HSE predicts that a Si vacancy with added 3 H near the interface of SiO2 on Si(001) (model 3) (in the silicon, 3.4 Å away from interface 1) (remark: one site in one model; this method missed its lab check) has an E(+1/0) − E_V, with E_V of Si of 0.05 eV and an E(0/-1) − E_V, with E_V of Si of 0.85 eV.